Calculated properties

* InAl₃As₄ (indium aluminum arsenide) (space group #38), neutral indium antisite on the arsenic site (In_{As}) (next to 4 Al), 32-atom cell, from the pure elements: MACE-MPA-0 (machine-learned potential) formation energy E_f 2.2 eV
* GaAlN₂ (gallium aluminum nitride) (space group #156), neutral gallium vacancy defect (Vac_{Ga}), 36-atom cell, from the pure elements: PET-OMat-S (machine-learned potential) formation energy E_f 7.3 eV